DFT results

Calculations on Li2HfMoO6 (space group C2, No. 5) with PW91 yield an effective mass of electrons of 4.15 m_0.
With GW (G0W0@PBE), we obtain for LiCl (space group I4/mmm) a calculated minimum direct energy gap of 8.486 eV. In experiments on LiCl (NaCl structure, Fm-3m), the band gap is 9.5 eV (approximate value).
With LDA, we obtain for AuYS2 (space group P3m1, No. 156) a calculated band gap of 0.00 eV.
Calculations on MnNiP (space group P-62m, No. 189) (+1.6% biaxial strain in the (0001) plane, other dimensions held) with PBE+rVV10L yield a net spin moment of 0.81 μB per atom.